## clean Ru(0001), C atom (bonded to 3 H and C; C-C 1.51 Å) of intact adsorbed Si(OEt)4, θ = 0.99 nm⁻²
r2SCAN on r2SCAN+rVV10 geometries results
remark: a charge-transfer final state, so the main line may lie higher
q_Bader(C) with the core hole (hole charge included): -1.20 e
change in adsorbate Bader electron population from the ground state to the core-hole state (overestimates electron transfer): 0.78

## SiO2(101) (α-cristobalite, single SiOH: 4.9 nm⁻²), C atom (in C12H34N4Zr; bonded to 3 H and C; C-C 1.53 Å; one of 3 alike) of reacted Zr(NEtMe)4 (turned into C12H34N4Zr (with H2 from the slab, on O)), θ = 0.61 nm⁻²
r2SCAN on r2SCAN+rVV10 geometries results
remark: other products may be lower
Q_Bader of C (ground state): 0.02 e
q_Bader(C) with the core hole (hole charge included): -1.10 e
change in adsorbate Bader electron population from the ground state to the core-hole state (overestimates electron transfer): 0.09
range of initial-state C 1s core-level shifts among like atoms (max − min): 0.25 eV